At the DFT-r2SCAN level, Sb_i migration in MoSi2 (space group No. 139) shows a magnetic moment of Sb in the lowest-energy state of 0 μB, a relaxation volume in the lowest-energy state of 28.6 Å³, a minimum Sb-Mo distance in the ground state of 2.69 angstrom and a minimum Sb-Si distance in the ground state of 2.74 angstrom.